We ran r2SCAN ΔSCF on r2SCAN+rVV10 geometries on an O atom (in ClMoO2; bonded to Mo, and to Hf of the surface) of the adsorbed product of the step O-H* + MoO2Cl2 → O-MoO2Cl* + HCl on non-crystalline HfO₂ carrying 6.7 OH per nm² of surface (surface coverage 0.84 nm⁻²) (remark: its lab check passed, but had no case like this; one small patch, and a learned potential made the glass; the product may have lower forms) and found that its oxygen 1s ionisation energy referred to the adsorbate-free surface's vacuum level after calibration against a single measured line is 535.01 eV, its O 1s core-level shift with respect to the substrate line is 0.66 eV, its initial-state contribution to the O 1s core-level shift relative to the substrate peak is 0.74 eV and its final-state contribution to the O 1s core-level shift relative to the substrate peak is -0.08 eV. We ran transition-state theory on r2SCAN+rVV10 on bis(ethylcyclopentadienyl)ruthenium adsorbed on a full inhibitor layer of hexanethiol (bound by HexSH → C6H13S* + ½ H2; 6.1 per nm²), less one molecule per cell, on Cu (111), bare (cell footprint 1.48 nm²) (remark: not checked against measurements; with estimated vibrations) and found that its activation energy of non-dissociative desorption at 250 °C (Arrhenius) is 0.55 eV, its log10 of the attempt frequency for molecular desorption in s⁻¹ at 250 °C is 18.2, its log10 of the rate coefficient for molecular desorption in s⁻¹ at 150 °C is 11.6 and its log10 of the rate coefficient for molecular desorption in s⁻¹ at 250 °C is 12.9. We ran ωB97M-V/C-PCM//B3LYP-D4 on the aqueous oxidation of the Si-Sb bond of SiH2(OH)-SbH2 (a cluster model of antimony-doped silicon) by H2O2 (with 3 extra water molecules treated explicitly, 1 mol L⁻¹ etchant, oxidation via a multistep mechanism) (remark: this method missed its lab check) and found that its overall free-energy barrier ΔG‡ (25 °C, largest climb from the reactants or any earlier minimum) is 88.8 kJ/mol and its common logarithm of the transition-state theory (TST) rate per bond per second in 1 molar etchant at 25 °C is -2.8. When the reaction Si-N + NH3 → Si-NH2 + H-N of one molecule with one Si-N bond in amorphous hydrogenated silicon nitride (SiN:H) with 20 atomic percent hydrogen (simulation cell Si₄₄N₆₂H₂₆) (at one 1.79 Å bond picked for a low transition state and for a low product, with the attacked Si bonded to 1 H and 3 N, and the leaving N to 1 H and 2 Si at angles of 109° and 136° to the bond) is calculated with r2SCAN on r2SCAN+rVV10 geometries (remark: barely checked against measurements; the glass is a bond-switching model; probably about 0.2 eV too low, to judge by coupled cluster on molecules; includes a lasting rearrangement of the glass), the saddle-point energy (isolated molecule + pristine glass taken as zero) is 0.43 eV. We ran HISS + transition-state theory with r2SCAN prefactors on oxygen vacancy (V_O) in amorphous indium gallium oxide with In:Ga = 1:2 (average of all samples) (remark: a learned potential made the glass; not checked against measurements) and found that its log10 of the defect diffusion coefficient in cm²/s for charge state +2 at 100 °C is -24.4, its log10 of the defect diffusion coefficient in cm²/s for charge state +2 at 200 °C is -19.4, its log10 of the defect diffusion coefficient in cm²/s for charge state +2 at 300 °C is -16.1 and its log10 of the defect diffusion coefficient in cm²/s for charge state +2 at 400 °C is -13.8. We ran transition-state theory on r2SCAN+rVV10 on pinacolborane adsorbed on methylated amorphous SiO2 (a model of SiOCH), with 2.8 Si-CH3 and 1.4 OH per nm² (1.45 nm² cell, gas at 10 Pa) (remark: not checked against measurements; one patch of a glass that a learned potential made; the slab may have a lower form) and found that its log10(equilibrium coverage) of the molecularly adsorbed species at 250 °C, as a fraction of sites and with reactions neglected is -6.7. We ran PBEsol on r2SCAN+rVV10 geometries on a substrate-free (100) film of beta-Ga₂O₃ (C2/m) made up of 6 cationic layers (indexed on a 12.2 × 3.0 × 5.8 Å cell, 2×1 cell, with 2 × (O replaced by 2 F) on each face per 35 Å² cell) (remark: not checked against measurements) and found that its γ_surf (mean of both faces, relative to the crystal and free HF and H2O at 0 K) is 0.27 J/m2, its energy relative to the bulk β (C2/m) phase and free HF and H2O at 0 K is 49.8 meV per cation, its total-energy change per oxygen atom of the bare film replaced by 2 F, with uptake of HF and release of H₂O (exothermic if negative) is -0.352 eV and its absolute difference in E_vac between the top and bottom surfaces is 0.00 eV. When N2H4 adsorbed on bare NiSi(010), in the setting Pnma, whose b is the shortest axis (coverage 0.89 per nm², intact) is calculated with vdW-DF2 (remark: the thin slab distorts; the surface is metastable, as it has a lower form; at best metastable, as a reacted form is lower in r2SCAN+rVV10), the shortest adsorbate–surface N–Si distance is 2.04 Å.